Simulation summary

According to rev-vdW-DF2//r2SCAN+rVV10, the reaction Mo(C6H6)* + H2 → Mo(H2)* + C6H6 (with the co-reactant's H-H bond parted) on amorphous Al2O3 with 7.2 OH groups per square nanometer and the Mo(C6H6) adsorbate left when Mo(C6H6)2 reacts and C6H6 leaves (1.11 nm² surface unit cell) (remark: not checked against measurements; its electronic state is in doubt; one patch of a glass that a learned potential made; the adsorbed product is no minimum; the precursor's own reaction is doubtful; the slab has a lower form) has a reaction energy before product desorption, relative to the separated reactants of 1.00 eV and a desorption energy of the gaseous by-product of 0.63 eV.